DFT results

Task: estimate the LDA result for trigonal Te (P3121) (+1% uniaxial strain along [1-100]).
Answer: energy relative to the unstrained structure 0.322 meV/atom and uniaxial stress (tension positive) 0.325 GPa

Task: estimate the PBEsol result for intermetallic NbRhCoAg (Pmmm) (+1% isotropic strain within the (001) plane).
Answer: calculated electronic band gap 0.0 eV

Q: What does PBE give for Ca3Cu2O4Cl2 (I4/mmm) (-0.5% isotropic strain within the (001) plane)?
A: The energy relative to the unstrained structure is 0.534 meV/atom and the avg. in-plane stress (+ = tension) is -1.166 GPa.

Task: estimate the LDA result for intermetallic AuAg (R-3m).
Answer: DOS near EF (about ±0.2 eV) 0.262 states/eV per atom, mean carrier speed at the Fermi energy 13.98 10⁵ m/s, G_Hill 32.91 GPa, modulus of elasticity (Hill average) 92.46 GPa, ν_VRH 0.405 and longitudinal wave speed cL in a polycrystal 3.645 km s⁻¹

Task: estimate the r2SCAN result for AuAg2Cu2In7 (P2) (at 2 GPa).
Answer: maximum distance from Au to its first-shell neighbors 3.607 Å and volumetric strain -2.596 %

Q: What does PBE give for ordered Cs0.2K0.8 (C2/m) (remark: doubtful)?
A: The N(EF) is 0.770 states/eV per atom.

Task: estimate the r²SCAN+rVV10 result for AsVSe4 (P-6m2).
Answer: mean atomic volume 22 Å³ per atom

Q: What does PBE+U give for the cesium gadolinium chloride Cs3GdCl6 (Fm-3m)?
A: The E_f is -2.5 eV atom⁻¹.

Task: estimate the LDA result for defect chalcopyrite CdGa2Te4 (I-4).
Answer: calculated electronic band gap 1.0 eV

Task: estimate the PBE result for intermetallic Ru2PtNi (P2/m).
Answer: shortest Ni nearest-neighbour distance 2.666 Å and maximum distance from Ni to its first-shell neighbors 2.692 Å

Task: estimate the mBJ result for ordered Hf0.25Zr0.25Ti0.5O2 (C222) (uniaxial [010] strain of +3%) (remark: doubtful).
Answer: me* 1.19 mₑ

Q: What does PBE give for lanthanum orthoniobate (I4_1/a) (+0.75% isotropic strain within the (001) plane)?
A: The lattice parameter a is 5.470 Å, the length of lattice vector c is 11.65 Å, the density ρ is 5.639 g/cc, the average nearest-neighbor distance ⟨dNN⟩ is 1.985 Å, the shortest O nearest-neighbour distance is 1.877 Å and the maximum distance from O to its first-shell neighbors is 1.877 Å.
In experiments on unstrained LaNbO4 (monoclinic, C2/c), the density is 5.906 g/cm³ (powder, X-ray density, XRD unit cell).

Task: estimate the TPSS result for the lead titanium tantalum oxide Pb2TiTaO6 (P4/mmm) (uniaxial [100] strain of +1%) (remark: doubtful).
Answer: largest on-site spin moment 0.439 Bohr magnetons

Q: What does GLLB-SC give for SrPbAsI (R3m)?
A: The calculated electronic band gap is 2.4 eV.

Q: What does EAM (force field) give for CoPt (R-3m) (at 4 GPa)?
A: The ΔH relative to P-6m2 is -9.89 meV/atom.

Task: estimate the PBEsol result for intermetallic MnFePd3Co3 (P2/m) (+3% isotropic strain within the (010) plane).
Answer: lattice parameter a 5.384 Å, b-axis lattice constant 3.529 Å, length of lattice vector c 5.408 Å, density ρ 9.808 g/cc, average nearest-neighbor distance ⟨dNN⟩ 2.571 Å and shortest Fe nearest-neighbour distance 2.580 Å